DFT results

At the harmonic transition-state theory on rev-vdW-DF2 level, CH<sub>3</sub>C(O)CC(CH<sub>3</sub>)O* + O* -> CH<sub>3</sub>C(O)CC(CH<sub>2</sub>)O* + OH* on Mo (110) (remark: this method missed its lab check on barriers) shows a log10 of the forward rate coefficient in s⁻¹ per surface site at 200 °C, for unit coverages of the reactants of -1.7, a log10 of the forward rate coefficient in s⁻¹ per surface site at 300 °C, for unit coverages of the reactants of 0.6, a log10 of the forward rate coefficient in s⁻¹ per surface site at 400 °C, for unit coverages of the reactants of 2.3 and a log10(k<sub>rev</sub>/s⁻¹) at 300 °C, per site at unit coverages of 9.1.

According to rev-vdW-DF2, carbon outdiffusion at the silicon-terminated (111) surface of C54 TiSi<sub>2</sub> (axes a < b < c, 1.5 C atoms/nm², from its most stable site up to 2.15 Å deep to that on the surface) (remark: not checked against measurements; the clean surface is partly reconstructed; a host atom moved far off its site) has a ZPE-uncorrected overall barrier of 0.56 eV, a barrier zero-point correction ΔZPE of -0.02 eV and a pre-exponential factor k<sub>0</sub> of the rate coefficient at 300 °C of 6.7e+12 s⁻¹.

According to r2SCAN ΔSCF on r2SCAN+rVV10 geometries, a B atom (in BCl2; bonded to 2 Cl, and to O of the surface) of reacted BCl3 (split into BCl2 (on O) and Cl (on Si)) on SiO<sub>2</sub> (amorphous, dried, strained and exposed Si, free OH: 1.4/nm²) (coverage 0.69 × 10¹⁴ cm⁻²) (remark: not checked against measurements; one small patch, and a learned potential made the glass; the surface is metastable, as it has a lower form; other products may be lower) has a ΔE<sub>B</sub>(B 1s) relative to B bound to 3 Cl in BCl<sub>3</sub>(g) of -0.72 eV, a B 1s XPS shift due to initial-state effects, relative to B with 3 bonded Cl neighbors in BCl<sub>3</sub> vapor of -0.21 eV and a B 1s BE shift due to final-state effects, referenced to B with 3 bonded Cl neighbors in BCl<sub>3</sub> vapor of -0.51 eV.

According to optB86b-vdW on r2SCAN geometries, dissolved Al in Nb2N (P-31m) (rich limits set by the pure elements or spontaneous vacancies, ignoring other compounds) (remark: not checked against measurements) has an equilibrium interstitial diffusion activation energy Q in the Nb-rich limit, measured from its lowest-energy site of 5.24 eV and an equilibrium interstitial diffusion activation energy Q in the N-rich limit, measured from its lowest-energy site of 6.81 eV.

At the CCSD(T)//ωB97X-D3(BJ) level, the gas-phase dissociative electron attachment e⁻ + n-C6H14 → nPr⁻ + nPr (parent molecule: hexane) (remark: not checked against measurements) shows a 0 K thermochemical threshold energy of 3.77 eV.

According to r2SCAN+rVV10, wurtzite AlN with Mg on 16.7% of the cation sites and Si on 16.7% of the cation sites ((0001) film at -1% biaxial strain, one quasi-random Al32Mg8Si8N48 cell) (remark: not checked against measurements) has an ε<sub>⊥</sub>(0) relative to c at fixed strain of 7.91 and a static k value along c at fixed strain of 9.21.

At the HSE06 on r2SCAN geometries level, an O atom (bonded to 1 In, 1 Ga and 2 Zn; to 1 In, 1 Ga and 1 Zn without the defect; 2.78 Å from the defect) at an O vacancy (charge +2; the missing O was bonded to 2 In and 2 Zn; nearest metals Zn at 2.2 Å, In at 2.4 Å, In at 2.5 Å, Zn at 2.7 Å and Ga at 3.4 Å) in a-InGaZnO (In:Ga:Zn = 3:1:1) (remark: such values missed their lab check; a learned potential made the glass) shows a ¹⁷O C_Q of -2.75 MHz.

At the harmonic transition-state theory on r2SCAN+rVV10//rev-vdW-DF2 level, the reaction Zn(C2H5)* → Zn* + C2H5* on Rh(111) (remark: the same calculation in rev-vdW-DF2 missed its lab check on barriers; the slab's lower magnetic state isn't used) shows a log10 of the forward rate constant in s⁻¹ at 200 °C of 8.6, a log10 of the forward rate constant in s⁻¹ at 300 °C of 9.2, a log10 of the forward rate constant in s⁻¹ at 400 °C of 9.6 and a log10(k<sub>rev</sub>/s⁻¹) at 300 °C, per site at unit coverages of 8.2.

According to r2SCAN+rVV10 + spin-orbit coupling, Na on Sn's site in free-standing monolayer 1T-SnS2 (remark: such values missed their lab check) has an E(-/2-) - E<sub>VBM</sub> of 2.17 eV, an E<sub>CBM</sub> - E(-/2-) of -0.22 eV and a vacuum-aligned ε(-1/-2) of -4.94 eV.

According to r2SCAN+rVV10//rev-vdW-DF2, the C<sub>2</sub>H<sub>5</sub>/Ir(111) adsorption system (remark: the same calculation in rev-vdW-DF2 missed its lab check) has an E<sub>form</sub> using CH<sub>4</sub> gas and H<sub>2</sub> gas as references of 0.78 eV.

According to r2SCAN on r2SCAN+rVV10 geometries, one Ar atom in methyl-terminated OSG (SiCOH) with Me/Si ≈ 0.67 (Si<sub>27</sub>C<sub>18</sub>O<sub>45</sub>H<sub>54</sub> cell) (bottleneck of one cell, d(center–nearest atom) = 1.71 Å in the unperturbed host, guest–host d<sub>min</sub> = 2.58 Å for Ar···H) (remark: not checked against measurements; the glass is a bond-switching model) has a bottleneck energy of the easiest permeation path through the glass, relative to the permeant in vacuum of 0.13 eV and an E<sub>a</sub> for diffusion (highest transition state on the easiest route through the glass vs. the most stable site) of 0.19 eV.

According to optB88-vdW//rev-vdW-DF2, CH<sub>3</sub>CH(CH<sub>2</sub>)CH<sub>3</sub>(ads) on RhAl(110), mixed Al–Rh termination (lateral cell area: 1.01 nm²) (remark: not checked against measurements; the surface itself rearranges; at best metastable in rev-vdW-DF2; a forced packing, past saturation) has an average formation energy per adsorbed species at 7.9 per square nanometre, relative to CH<sub>4</sub> and H<sub>2</sub> in the gas phase of 4.77 eV.

At the DD-RSH-CAM level, Hf on Ge's site in cristobalite-like GeSe2 (I-42d) (remark: a charge may not be stable; a further charge may be stable) shows a most positive stable charge state of 2 e.

At the r2SCAN ΔSCF on r2SCAN+rVV10 geometries level, a surface Ru atom (bonded to 6 Al and 4 Ru, and to N of the adsorbate; level with the adsorbate-free surface's top heavy atom; one of 2 alike) beside intact adsorbed NH on clean RuAl(110) (coverage 1.00 × 10¹⁴ cm⁻²) (remark: its lab check passed, but had no case like this) shows a Ru 3d5/2 binding energy shift relative to the substrate peak of 0.37 eV, a Ru 3d5/2 initial-state shift vs. the substrate line of 0.47 eV and a final-state component of the Ru 3d5/2 CLS (referenced to the substrate line) of -0.10 eV.

At the HSE06 (partly with r2SCAN force constants) + T-matrix and Boltzmann transport level, a F dopant on an As site in ZB GaAs (q = +2, F relaxed off-site, no electron–phonon scattering, defect density 1e20 cm⁻³) (remark: the same calculation in r2SCAN missed its lab check on dopants that give free carriers; the defect's scattering is probably a little low) shows a κ<sub>L</sub> (300 K, defect IFC perturbation only) of 18.2 W/(m·K).

According to r2SCAN+rVV10, tetragonal (P42/nmc) ZrO<sub>2</sub> doped with 12.5 at.% Ti (cation basis) (Zr<sub>28</sub>Ti<sub>4</sub>O<sub>64</sub> SQS supercell, one configuration, matched to the polar phase's (001) plane at 0% biaxial strain, own lowest-energy orientation) (remark: not checked against measurements; the tetragonal cell is distorted, and is tetragonal only on average) has a direction-averaged optical permittivity of 5.20.

According to DD-PBE0 on HSE06 geometries, W on Si's site in 4H-SiC (P63mc) (4H polytype, charge +1, spin 1/2, on the quasi-cubic site of Si, about Cs symmetry, nucleus: Si with 4 C at 1.87 to 1.91 Å, 3.06 Å from the atom with the most spin, mean of 2 alike) (remark: the isotropic part lacks core polarization) has an isotropic HFCC of ²⁹Si of -17.1 MHz and an anisotropic HF interaction constant b for ²⁹Si (defined by A∥ = a + 2b) of -0.88 MHz.

At the r2SCAN+rVV10 level, rutile TiO2 with 1 Y for Ti and 1 V for Ti in 8 formula units (lowest arrangement found, stress-free, space group Cm) (remark: not checked against measurements; functionals give different forms of the rutile cell) shows an Y effective coordination number of 6, a greatest distance of any Y atom from its ideal site of 0.06 Å, an average bond length d<sub>av</sub> of V of 1.764 Å, a shortest V bond length of 1.677 Å, a V effective coordination number of 3.9 and a greatest distance of any V atom from its ideal site of 0.38 Å.

At the r2SCAN level, an O atom (neighbours Zn at 2.05 Å (which has 4 O), Zn at 2.07 Å (4 O), In at 2.26 Å (6 O), In at 2.37 Å (6 O); 3.35 Å from the defect) at an O vacancy holding one H (charge -1; as H on metal; the missing O was bonded to 4 In; nearest metals In at 1.9 Å, In at 2.1 Å, In at 2.3 Å, In at 2.6 Å and Zn at 3.1 Å) in indium zinc oxide (amorphous, 1 In per 1 Zn) (remark: such values missed their lab check; a learned potential made the glass; it may ionize in a larger cell; metals trap two of the electrons, and in HSE06 such forms are almost never as stable as charge +1) shows a ¹⁷O C_Q of 3.00 MHz and a η (EFG) of 0.63.

According to transition-state theory on HSE06-D3(BJ)//r2SCAN+rVV10, the reaction Ge-H* + SiCl4 → Ge-SiCl3* + HCl (ligand exchange on a hydrogen-ended surface) on H-saturated Ge(100)-(2×1) dimer surface, one H per dimer atom (lateral cell area of 1.28 nm²) (remark: not checked against measurements) has a log10(rate/s⁻¹) per free site from the gas at 1 Torr, 100 °C of -15.6, a log10(rate/s⁻¹) per free site from the gas at 1 Torr, 200 °C of -11.8, a log10(rate/s⁻¹) per free site from the gas at 1 Torr, 300 °C of -9.3, a log10(rate/s⁻¹) per free site from the gas at 1 Torr, 400 °C of -7.5, a log₁₀ of the first-order rate constant for reaction from the adsorbed state, in s⁻¹, at 100 °C of -10.6 and a log₁₀ of the first-order rate constant for reaction from the adsorbed state, in s⁻¹, at 200 °C of -5.6.

At the rev-vdW-DF2 on r2SCAN+rVV10 geometries level, one NH3 molecule in organosilicate glass (SiCOH) with CH3/Si = 1/3 (Si<sub>30</sub>C<sub>10</sub>O<sub>55</sub>H<sub>30</sub> model) (lowest-energy interstitial site of one cell, centre 2.28 Å from the nearest pristine host atom, shortest contact with the host N···Si 2.06 Å) (remark: not checked against measurements; the glass is a bond-switching model) shows a solution energy (relative to the free gas, negative if bound) of -0.52 eV.

At the PBEsol level, Cl at the coincidence interface of Ru(0001) with Al-terminated α-Al2O3(0001) (1 solute per 0.76 nm², 3:1 surface unit cell match, twist angle 30°, Al<sub>2</sub>O<sub>3</sub> strain -1.6% and -1.6%) (remark: not checked against measurements; an idealized interface, with no sites tried inside the Al2O3; the cell's two interfaces act on each other across the thin layer; a lower structure may exist) shows an E<sub>seg</sub>,min (from a bulk Ru substitutional site, negative if bound) of -1.80 eV.

According to a collision-limit estimate on CCSD(T)//PBE0-D3(BJ), the gas-phase reaction NF2Cl → NF2 + Cl (remark: not checked against measurements) has a common logarithm of an upper bound on the high-pressure-limit rate constant in s⁻¹ at 200 °C of 1.0, a common logarithm of an upper bound on the high-pressure-limit rate constant in s⁻¹ at 300 °C of 3.7 and a common logarithm of an upper bound on the high-pressure-limit rate constant in s⁻¹ at 400 °C of 5.6.

At the r2SCAN + spin-orbit coupling level, PtCd (P4/mmm, no. 123) (remark: not checked against measurements) shows an a-axis ρ₀λ figure of merit in the constant-mean-free-path approximation of 13.1 ×10⁻¹⁶ Ω m², a ρ₀λ product along c (constant mean free path approximation) of 9.66 ×10⁻¹⁶ Ω m² and a product of bulk resistivity and electron mean free path, averaged over current directions, with constant mean free path of 11.7 ×10⁻¹⁶ Ω m².